Computed values

Q: What does HSE06 ΔSCF on r²SCAN+rVV10 geometries give for an S atom (in SH; bonded to H, and to Ga of the surface) of the adsorbed product of the step H2S → SH* + H* (H2S dissociates at a bond to H) on clean (110) surface of GaAs (coverage 0.74 per nm²) (remark: not checked against measurements; the product may have lower forms)?
A: The S 2p3/2 XPS peak shift in binding energy, referenced to S with 2 bonded H neighbours in H₂S vapour is -3.91 eV.

Q: What does rev-vdW-DF2//r²SCAN+rVV10 give for initially bare Cu2O(111), after adsorbing 2.4 HBr per nm² (1.24 nm² cell) (remark: a rebuilt layer, which a real surface needn't reach)?
A: The change in vacuum level on surface modification, aligned to the potential in the slab interior is 0.32 eV.